Calculated properties

| formula | case | functional | remark | average Ga 2p binding energy shift for 19 sites occupied by Ga, with respect to the Ga average in the defect-free film [eV] | minimum Ga 2p core-level shift (CLS) across 19 Ga sites, referenced to the mean Ga binding energy in the defect-free film [eV] | Ga 2p chemical shift with respect to the average Ga 2p binding energy in the defect-free film, highest of 19 sites where that atom is gallium [eV] | Ga 2p ΔBE spread (1σ over the 19 selected sites that are Ga) [eV] |
|---|---|---|---|---|---|---|---|
| amorphous InGaZnO4 (cooled at 3 K/ps) | metal with a share of the trapped electrons at an O vacancy (charge 0) | r²SCAN ΔSCF | not checked against measurements; a learned potential made the glass | -0.40 | -0.91 | 0.09 | 0.27 |